First-principles data

The (100) surface of Cd4HgSSe4 (Imm2) (6.4 Å film) was studied in HISS (remark: doubtful: it includes the strain energy of another functional's geometry), where its surface formation energy equals 0.37 J/m². Within PET-MAD-S 1.6 (machine-learned potential), the (11-20) face of BaYPd2Ga2 (P-3m1) (4.5-Å-thick slab) is found to have a surface formation energy of 1.02 J/m². The (111) face of nickel digermanide (NiGe2) (Fm-3m) (13.1-Å-thick slab) was studied in r2SCAN meta-GGA, where its surface formation energy equals 0.81 J/m². The (11-20) face of 2H-gold (7.1-Å-thick slab) was studied in EAM (force field), where its surface formation energy equals 1.49 J/m². In the lab, Au (Fm-3m) shows a mean surface energy of 1.4 J/m² (solid-vapor). Within DFT-LDA, the (110) face of MgRhCoSi (F-43m) (6.2-Å-thick slab) (remark: doubtful: it includes the strain energy of another functional's geometry) is found to have a surface formation energy of 1.76 J/m². Within PET-OMat-S (machine-learned potential), the (110) face of RuAl8 (I4/mmm) (11.9-Å-thick slab) is found to have a surface formation energy of 0.98 J/m². Within Stillinger-Weber (force field), the (010) surface of CdHg4ZnS6 (Cm) (12.2 Å film) is found to have a surface formation energy of 0.67 J/m². The (101) face of MoRh3Zn2 (P4/mmm) (5.4-Å-thick slab) was studied in WC (remark: doubtful: it includes the strain energy of another functional's geometry), where its surface formation energy equals 2.40 J/m².